SrMg (space group Pm-3m)
functional: r2SCAN+rVV10
mean atomic volume: 36.5 Å3/atom

CuCrP2Se6 (space group C2)
functional: r2SCAN+rVV10
remark: the magnetic order is undecided
net magnetic moment μ: 0.30 μB/atom

CeCuAsH (space group P-3m1)
functional: r²SCAN
density: 7.11 g/cm3
atomisation energy per atom: 4.20 eV atom⁻¹

MAX-phase Ti<sub>2</sub>GaN, neutral nitrogen vacancy, under nitrogen-rich conditions
functional: r2SCANh
defect formation energy: 5.12 eV

Pt<sub>8</sub>Te(211) surface (space group I4/mmm)
functional: r²SCAN
surface energy per unit area: 1.13 J/m^2

Ti<sub>2</sub>TaSe<sub>4</sub> (space group C2/m)
functional: r²SCAN
remark: the magnetic order is undecided
net magnetic moment μ: 0.11 μB/atom

Mg15Hf48AuN16 (space group Fmm2)
functional: r²SCAN
density: 10.99 g/cm3
decomposition energy ΔE<sub>d</sub> (compound minus competing phases): 100 meV atom⁻¹
atomisation energy per atom: 5.90 eV atom⁻¹
density of states at the Fermi energy: 0.52 per eV per atom

ThRu<sub>2</sub>B<sub>2</sub> (space group Fddd)
functional: GGA-PBEsol
modulus of rigidity (G): 58 GPa
modulus of elasticity: 160 GPa

Y2FeGe4 (space group Amm2)
functional: r²SCAN
modulus of rigidity (G): 49 GPa
modulus of elasticity: 122 GPa

Sr<sub>4</sub>PdZn<sub>3</sub> (space group Pmm2)
functional: r²SCAN
modulus of rigidity (G): 13 GPa
modulus of elasticity: 33 GPa

ordered In<sub>0.5</sub>Ga<sub>0.5</sub>Te (space group P6<sub>3</sub>mc)
functional: r²SCAN
density: 5.27 g/cm3
atomisation energy per atom: 2.88 eV atom⁻¹

Cu<sub>2</sub>ZnSnS<sub>4</sub>(213) surface (space group I-4)
functional: r2SCAN+rVV10
remark: may be polar
surface energy per unit area: 0.70 J/m^2

AgZn2GaSe4 (space group I-42m)
functional: HSE06 with spin-orbit coupling where it matters, at 300 K
HSE06 density-of-states hole mass m<sub>dh</sub>: 0.79 m₀

Na<sub>2</sub>ZnSiO<sub>4</sub>(010) surface (space group Pc)
functional: r2SCAN+rVV10
ionization energy: 5.43 eV

AgCuZnSiTe<sub>4</sub> (space group I-4)
functional: r²SCAN
density: 5.71 g/cm3
decomposition energy ΔE<sub>d</sub> (compound minus competing phases): 1 meV atom⁻¹
atomisation energy per atom: 2.98 eV atom⁻¹

Mg2GeSe4 (space group Pnma)
functional: the study of doping limits (r2SCAN+rVV10, against HSE06's band edges)
E<sub>CBM</sub> − E<sub>pin</sub> for n-type doping: 0.29 eV
Fermi-level limit for hole doping, measured upward from the top of the valence band: 0.18 eV

AuSi(112) surface (space group Imma), slab: large
functional: RPBE
E<sub>ads</sub> of CO (RPBE): -0.46 eV

YAgTe<sub>2</sub>(101) surface (space group P-42<sub>1</sub>m)
functional: r²SCAN
surface energy per unit area: 0.47 J/m^2

KAsO3 (space group P212121)
functional: r²SCAN
modulus of rigidity (G): 13 GPa
modulus of elasticity: 32 GPa

Ag<sub>2</sub>HgSiTe<sub>3</sub>Se (space group Cm)
functional: G₀W₀@r2SCAN (with r2SCAN's spin-orbit coupling added)
calculated direct QP gap (G₀W₀+SOC): 0.91 eV
calculated E<sub>g</sub>,dir − E<sub>g</sub> (G0W0+SOC): 0.00 eV

B19 MoIr (space group Pmma), (011) surface
functional: DFT-LDA
surface energy per unit area: 3.28 J/m^2

ScHf<sub>5</sub>Si<sub>4</sub> (space group P4/m)
functional: r²SCAN
mean atomic volume: 18.1 Å3/atom

Zn<sub>3</sub>Al<sub>2</sub>Se<sub>6</sub> (space group C2)
functional: r2SCAN+rVV10
equilibrium crystal shape (ECS) flatness: 1.14

Ca10AlTi8TaSi10O50 (space group P-1)
functional: HSE
calculated bandgap: 4.54 eV